r²SCAN+rVV10 gives Rb2PdBr2Cl2 (Pmm2) a chlorine 3p occupation number per atom of 5.6 and a VBM-referenced center of mass of the occupied Cl 3p partial DOS of -2.28 eV.

r²SCAN+rVV10 gives Ag$_2$CdSnTe$_4$ (I-42m) a silver 4d occupation number per atom of 9.9, a VBM-referenced center of mass of the occupied Ag 4d partial DOS of -4.00 eV, a cadmium 4d occupation number per atom of 10, a VBM-referenced center of mass of the occupied Cd 4d partial DOS of -8.84 eV, a tin 5s occupation number per atom of 1.4 and a VBM-referenced center of mass of the occupied Sn 5s partial DOS of -8.30 eV.

DFT (r2SCAN) predicts that La$_2$TiPt$_3$Si$_4$ (P-4m2) has a lanthanum 5d occupation number per atom of 2.2, a normalized first moment of the occupied La 5d projected density of states about E$_F$ of -2.80 eV, a lanthanum 4f occupation number per atom of 0.2, a normalized first moment of the occupied La 4f projected density of states about E$_F$ of -1.87 eV, a titanium 3d occupation number per atom of 2.9 and a normalized first moment of the occupied Ti 3d projected density of states about E$_F$ of -1.56 eV.

DFT (r2SCAN) gives GaRuSbO$_6$ (P4$_2$nm) a gallium 4s occupation number per atom of 0.5, a VBM-referenced center of mass of the occupied Ga 4s partial DOS of -7.24 eV, a gallium 4p occupation number per atom of 0.7, a VBM-referenced center of mass of the occupied Ga 4p partial DOS of -5.35 eV, a ruthenium 4d occupation number per atom of 5.8 and a VBM-referenced center of mass of the occupied Ru 4d partial DOS of -3.29 eV.